Computed values

Q: What does r2SCAN give for Ca2Ti3O8 [No. 10] (remark: without LO-TO splitting)?
A: The top zone-centre optical mode is 675 cm⁻¹.

Task: estimate the PBEsol result for BaAl6Ge2 [No. 123].
Answer: total magnetic moment per atom 0.00 Bohr magnetons per atom

Task: estimate the PBEsol result for YPd5P [No. 123].
Answer: phonon contribution to the resistivity at T = 300 K along the best-conducting axis 18.31 μΩ-cm, maximum-to-minimum directional resistivity ratio 1.56, ρph(77 K) from Ziman's resistivity formula 3.69 μΩ-cm, temperature coefficient of the phonon-limited resistivity at 300 K 0.37 % per K, electron mean free time in the Drude model at 300 K 20.9 fs and Drude plasma frequency ωp from PBEsol 3.12 eV

Q: What does HSE06 give for Li2HgI4 [Pmm2]?
A: The calculated bandgap energy is 1.13 eV.

Task: estimate the r²SCAN+rVV10, averaged at 300 K result for Cd5Te4Cl2 [No. 15].
Answer: mean hole effective mass mh* 0.80 m0

Task: estimate the HSE06 result for HoCuGeCl6 [No. 146] (remark: 4f levels left out).
Answer: calculated minimum direct band gap 3.91 eV

Q: What does r2SCAN give for LiMgVO4 [No. 74]?
A: The total magnetic moment per atom is 0.00 Bohr magnetons per atom.

Q: What does r2SCAN give for Cr2CoP3 [No. 194]?
A: The volume per atom is 12.1 Å3/atom.

Task: estimate the r²SCAN+rVV10 result for monoclinic LiBO2.
Answer: ρ 2.31 g/cm^3, energy above the convex hull of competing phases 32 meV/atom and E_coh 5.98 eV per atom
In the lab, it shows a density of 2.18 g/cm³.

Task: estimate the PBEsol result for Cu2GeTe3 [No. 44].
Answer: temperature coefficient of the phonon-limited resistivity at 300 K 0.35 % per K

Task: estimate the r²SCAN+rVV10 result for HgTaS2 [Pbcm].
Answer: lowest plasma energy ħω_p over all polarisations 1.00 eV, flat-surface absorptance averaged over the solar spectrum 63 %, LSPR quality factor −ε′/ε″ (λ = 633 nm) 0.00, reflectance at 633 nm 29 %, T_vis (daylight, 10 nm thick film) 64 % and ΔR between polarizations at 633 nm 29 points

Task: estimate the r2SCAN result for KLiAl2Te4 [No. 82].
Answer: enthalpy of formation -0.84 eV per atom